When CoFe7 [Fm-3m] is calculated with DFT (LDA) (remark: doubtful), the E_form is -0.1 eV atom⁻¹.

We ran DFT-r2SCAN on Sr2Sc2O5 [C2/m] (at 2.5 GPa) and found that its maximum first-shell bond length around strontium is 2.664 Å and its relative volume change is -6.822 %.

We ran OFR2 on TiAuZnAl [F-43m] and found that its volume per atom is 16 Å³ per atom.

When Ca2RuIrGaSi [Pmm2] ([010], [100] shear strain component = +6.75%) is calculated with DFT-r2SCAN (remark: without LO-TO splitting), the highest Γ-point phonon frequency is 364 cm-1.

When NbRhCo3Ni [R3m] is calculated with PET-OMat-S (machine-learned potential), the aggregate shear-wave velocity V_S is 3.115 km s⁻¹ and the elastic Debye temperature θ_D is 447.5 K.

When ordered SnS0.4Te0.6 [Cm] ((001)-plane biaxial strain: +2%) is calculated with DFT-r2SCAN, the energy relative to the unstrained structure is -3.190 meV atom⁻¹ and the average in-plane stress (tensile positive) is 0.780 GPa.

We ran PET-MAD-S 1.6 (machine-learned potential) on Y3Sc2Al2N7 [R-3m] and found that its VRH shear modulus G is 112.7 GPa, its Hill Young's modulus E_H is 279.4 GPa, its second-order elastic constant C11 is 328.0 GPa, its second-order elastic constant C12 is 120.8 GPa, its second-order elastic constant C13 is 77.77 GPa and its second-order elastic constant C33 is 402.3 GPa.

We ran DFT-r2SCAN on AuInS2 [R-3m] (uniaxial strain ε = -1% along [0001]) and found that its mean strain normal to the load axis is 0.481 %.

We ran DFT-PBEsol on BaSr2ZnSi2O8 [P-3m1] (remark: without LO-TO splitting) and found that its highest Γ-point phonon frequency is 992 cm-1.

We ran SCAN+rVV10 on ordered Mg0.75Zn0.25O [Pmmm] and found that its volume per atom is 9 Å³ per atom.

We ran PET-OMAD-S+D3(BJ) (machine-learned potential) on Mg2SeI2 [P-3m1] and found that its bulk modulus K is 36 GPa.

When BaZnCu2P2 [P-3m1] is calculated with DFT-HSE06 (remark: doubtful: the cell is unstable against strain in DFT), the second-order elastic constant C11 is 147.5 GPa, the second-order elastic constant C12 is 66.85 GPa, the second-order elastic constant C13 is 39.78 GPa, the second-order elastic constant C33 is 142.1 GPa and the second-order elastic constant C44 is -52.33 GPa.

When Y2CN2O2 [P-3m1] ([11-20], [1-100] shear strain component = +2.25%) is calculated with mBJ, the calculated smallest direct gap is 5.920 eV.

When DyIrSi3 [I4mm] is calculated with DFT-PBEsol, the volume per atom is 17 Å³ per atom.

We ran PBEsol on HSE06 bands + SOC on 1T-HfS2 [P-3m1] (at 4.5 GPa) (remark: doubtful) and found that its 300 K electron mobility along the crystallographic c-axis is 19.98 cm2/V·s.

When GeInSbSe [P3m1] (fixed GeGaSbSe cell) is calculated with TPSSh, the calculated energy gap is 0.5 eV.

When AgCu5 [Pmmm] is calculated with MACE-MPA-0 (machine-learned potential), the E_form is 0.1 eV atom⁻¹.

When Zr4NiCu [Cmmm] is calculated with optPBE-vdW, the E_form is -0.2 eV atom⁻¹.

When ZnCuAl [Ama2] (fixed AuCuAl cell) is calculated with DFT-r2SCAN, the room-temperature resistivity is 13 micro-ohm cm.

We ran DFT-HSE06 on Cd4MnSe2Te3 [Imm2] (remark: not the ground state) and found that its lowest optical-branch frequency at the BZ center (negative for an imaginary mode) is 30.86 cm-1.

When Ba2O2Te [C2/m] is calculated with MACE-MPA-0 (machine-learned potential), the bulk modulus K is 46 GPa.

We ran TM on LaRuGeN [P4/nmm] and found that its D(E) averaged from about 0.2 eV below to about 0.2 eV above E_F is 0.432 states/eV per atom.

We ran r2SCAN+D3(BJ)-ATM on BaAu2SiTe3Se [P1] (remark: doubtful: it includes the strain energy of another functional's geometry) and found that its E_form is -0.7 eV atom⁻¹.

We ran LDA (VWN) on ZrPdAl2 [Cmcm] and found that its D(E) averaged from about 0.2 eV below to about 0.2 eV above E_F is 0.441 states/eV per atom.